First-principles data

| formula | symmetry | system | theory | remark | result |
|---|---|---|---|---|---|
| BN | - | PKA on the B sublattice, h-BN structure, bonded to 3 N, 192-atom cell, 0 K, r2SCAN+rVV10 lattice parameters, PKA direction [-0.54 -0.46 1 0.4] in four-index notation, 43° off-bond, 0.8 Å impact parameter on the B atom 5.0 Å ahead | r2SCAN molecular dynamics | not checked against measurements | Ed (any lasting lattice damage) 31.1 eV |
| InP | F-43m | PKA on the P sublattice, 144-atom simulation box at 0 K, 4 bonded In neighbours, impulse along [-0.08 -1 -0.75] at 33° to the direction towards one of them, P atom 4.1 Å forward along the recoil axis and 0.7 Å off it | r2SCAN molecular dynamics | not checked against measurements | Ed (any lasting lattice damage) 15.0 eV |
| Se2W | - | PKA on the Se sublattice, 2H polytype, bonded to 3 W, 150-atom supercell at 0 K, r2SCAN+rVV10 lattice, recoil along [-0.11 -0.89 1 -0.55], 104° off a bond direction, passing 1.2 Å from the Se atom 4.9 Å ahead | r2SCAN molecular dynamics | not checked against measurements; may be off, as a trajectory didn't conserve energy well | Ed (any lasting lattice damage) 11.4 eV; displacement threshold Td for generating any Frenkel pair 11.4 eV |
| AlAs | F-43m | recoiling Al atom, bonded to 4 As, 144-atom cell at 0 K, kicked about 3° off [111], 3° from pointing at a bonded neighbour, on a line that passes 0.1 Å from the As atom 2.5 Å ahead | r2SCAN molecular dynamics | not checked against measurements | Ed (any lasting lattice damage) 23.7 eV; displacement threshold Td for generating any Frenkel pair 23.7 eV |